Computed values

Ti-doped tetragonal HfO₂ (P42/nmc) with 3.12% of the cation sites substituted, σ = 0, single SQS configuration, Hf₃₁TiO₆₄ by r²SCAN+rVV10 => mean Ti charge state from Bader partitioning, positive for electron loss 2.33 e, mean Hf charge state from Bader partitioning, positive for electron loss 2.74 e, mean O charge state from Bader partitioning, positive for electron loss -1.36 e
amine-functionalized monoclinic HfO₂(001) bearing 3.8 bridging NH₂ and 3.8 bridging OH groups per square nanometer, Cl atom (in ClMoO2; bonded to Mo; accepting an H bond from N) of the adsorbed product of the step N-H* + MoO2Cl2 → N-MoO2Cl* + HCl, surface coverage 0.95 nm⁻² by r²SCAN+rVV10 (remark: the surface is metastable, as it has a lower form; the product may have lower forms) => r(Cl-Mo) 2.36 angstrom, H···A distance as acceptor A in N–H···A 2.44 angstrom, vertical distance above the highest heavy atom of the adsorbate-free surface 1.7 angstrom
the product complex of the gas-phase abstraction GaF3 + H → GaF2 + HF, doublet by PBE0-D3(BJ)//ωB97X-D3(BJ) (remark: not checked against measurements) => enthalpy minus the summed enthalpies of the isolated reactants, all at 298 K -93.2 kJ mol⁻¹
clean RuAl(110), Cl atom (bonded to W, and to Ru of the surface; one of 2 alike) of intact adsorbed WCl6, surface coverage 1.00 nm⁻² by RPBE ΔSCF on r²SCAN+rVV10 geometries (remark: not checked against measurements; at best metastable, as a reacted form is lower) => BE(Cl 2p3/2) + Φ(adsorbate-free surface) − BE(Cl 2p3/2, Cl bonded to W in WCl₆ gas) -2.17 eV